Calculated properties

tetragonal CMn2 [I4/mcm, tetragonal], lattice parameters set to Mn2B values by DFT-r2SCAN → mean nearest-neighbour distance 2.093 Å, average of the 10 shortest interatomic distances from the C site 2.104 Å
CoIn<sub>4</sub>Mn<sub>3</sub> [P4/mmm], fixed Mn<sub>3</sub>CoSn<sub>4</sub> cell by DFT-PBEsol (remark: doubtful) → mean nearest-neighbour distance 2.786 Å, average distance from the In site to its first coordination shell 2.902 Å
Ag<sub>4</sub>Se<sub>2</sub>Te [P1], uniaxial ε_[100] = +2%, ε<sub>⊥</sub> = 0 by DFT-PBEsol → mean nearest-neighbour distance 2.590 Å, shortest Te nearest-neighbour distance 2.678 Å, distance from Te to its farthest first-shell neighbor 2.963 Å
Co<sub>4</sub>Ge<sub>4</sub>NbTi<sub>2</sub> [Immm], biaxially strained by +1.5% in the (010) plane, cell otherwise fixed by DFT-r2SCAN → mean nearest-neighbour distance 2.431 Å, shortest Ti nearest-neighbour distance 2.707 Å, distance from Ti to its farthest first-shell neighbor 2.791 Å
NScTi<sub>2</sub> [P6<sub>3</sub>/mmc], fixed Zr<sub>2</sub>ScN cell by DFT-PBEsol → mean nearest-neighbour distance 2.422 Å, average of the 3 shortest interatomic distances from the Ti site 2.149 Å
Mg2Mo4NiRh5 [I4/mmm], +2% biaxial strain in the (001) plane, other dimensions held by DFT-r2SCAN → mean nearest-neighbour distance 2.706 Å, shortest Ni nearest-neighbour distance 2.752 Å, distance from Ni to its farthest first-shell neighbor 2.839 Å
GeO<sub>4</sub>Sr<sub>2</sub> [Cmce], fixed Sr<sub>2</sub>SnO<sub>4</sub> cell by DFT-PBEsol → mean nearest-neighbour distance 2.137 Å, average of the 6 shortest interatomic distances from the Ge site 1.990 Å
NbO<sub>8</sub>Ti<sub>2</sub>V [P2/m], biaxially strained by +1.5% in the (001) plane, cell otherwise fixed by DFT-r2SCAN → mean nearest-neighbour distance 1.938 Å, shortest V nearest-neighbour distance 2.012 Å, distance from V to its farthest first-shell neighbor 2.032 Å
AuCd-type NbPt, shear strain of +1.5% between the [001] and [100] directions by DFT-r2SCAN → mean nearest-neighbour distance 2.789 Å, shortest Pt nearest-neighbour distance 2.789 Å, distance from Pt to its farthest first-shell neighbor 2.917 Å
CuGa4MnSe8 [R3m], +4.5% biaxial strain in the (0001) plane, other dimensions held by DFT-PBEsol → mean nearest-neighbour distance 2.521 Å, shortest Se nearest-neighbour distance 2.419 Å, distance from Se to its farthest first-shell neighbor 2.716 Å
C<sub>2</sub>Hf<sub>3</sub>Sb [P6<sub>3</sub>/mmc], biaxially strained by +1.5% in the (0001) plane, cell otherwise fixed by DFT-r2SCAN → mean nearest-neighbour distance 2.414 Å, shortest Hf nearest-neighbour distance 2.266 Å, distance from Hf to its farthest first-shell neighbor 2.401 Å
NaLaZr2O6 [P4/mmm], on the lattice of NaLaTi2O6 by DFT-r2SCAN → mean nearest-neighbour distance 2.086 Å, average of the 6 shortest interatomic distances from the Zr site 1.958 Å
Mn2MoN [R3m], +2% biaxial strain in the (11-20) plane, other dimensions held by DFT-PBEsol → mean nearest-neighbour distance 2.134 Å, shortest N nearest-neighbour distance 1.949 Å, distance from N to its farthest first-shell neighbor 2.004 Å
CdLi<sub>2</sub>Sn [Fm-3m], fixed Li<sub>2</sub>CdGe cell by DFT-PBEsol → mean nearest-neighbour distance 2.746 Å, average of the 8 shortest interatomic distances from the Sn site 2.746 Å
F<sub>6</sub>KP [R-3], shear strain of +3.6% between the [0001] and [11-20] directions by DFT-r2SCAN → mean nearest-neighbour distance 1.770 Å, shortest F nearest-neighbour distance 1.617 Å, distance from F to its farthest first-shell neighbor 1.619 Å
LaPb<sub>2</sub>Ru<sub>2</sub>Sr [P4mm], fixed SrLaRu<sub>2</sub>Ge<sub>2</sub> cell by DFT-r2SCAN → mean nearest-neighbour distance 2.813 Å, average of the 4 shortest interatomic distances from the Pb site 2.681 Å
HfNV<sub>2</sub> [Cmc2<sub>1</sub>], fixed HfTi<sub>2</sub>N cell by DFT-r2SCAN → mean nearest-neighbour distance 2.068 Å, average distance from the V site to its first coordination shell 2.056 Å
BiTi [P2<sub>1</sub>3], fixed ZrBi cell by DFT-PBEsol → mean nearest-neighbour distance 2.963 Å, average of the 13 shortest interatomic distances from the Ti site 3.290 Å
C<sub>4</sub>Ge<sub>2</sub>Pb<sub>3</sub>Sn<sub>3</sub> [Pmm2], uniaxial ε_[100] = -3%, ε<sub>⊥</sub> = 0 by DFT-r2SCAN → mean nearest-neighbour distance 2.330 Å, shortest Ge nearest-neighbour distance 2.542 Å, distance from Ge to its farthest first-shell neighbor 2.673 Å
AlNO<sub>8</sub>Sc<sub>4</sub>Si [P2<sub>1</sub>/c], fixed Y<sub>4</sub>AlSiNO<sub>8</sub> cell by DFT-PBEsol → mean nearest-neighbour distance 1.863 Å, average distance from the Sc site to its first coordination shell 2.309 Å
Al<sub>3</sub>GaIn<sub>6</sub>P<sub>10</sub> [Pm], biaxially strained by -4.5% in the (100) plane, cell otherwise fixed by DFT-HSE06 → mean nearest-neighbour distance 2.362 Å, shortest Ga nearest-neighbour distance 2.287 Å, distance from Ga to its farthest first-shell neighbor 2.398 Å
AgNi<sub>2</sub>Sc<sub>3</sub> [P4/mmm], fixed Sc<sub>3</sub>Pd<sub>2</sub>Ag cell by DFT-r2SCAN → mean nearest-neighbour distance 2.851 Å, average of the 8 shortest interatomic distances from the Ni site 2.822 Å
MnNiO<sub>7</sub>V<sub>2</sub> [C2], uniaxial ε_[001] = -4.5%, ε<sub>⊥</sub> = 0 by DFT-r2SCAN (remark: not the ground state) → mean nearest-neighbour distance 1.759 Å, shortest Ni nearest-neighbour distance 1.996 Å, distance from Ni to its farthest first-shell neighbor 2.046 Å
Bi<sub>2</sub>GaIS<sub>4</sub> [C2/m], fixed Bi<sub>2</sub>InS<sub>4</sub>I cell by DFT-PBEsol → mean nearest-neighbour distance 2.637 Å, average of the 6 shortest interatomic distances from the Ga site 2.541 Å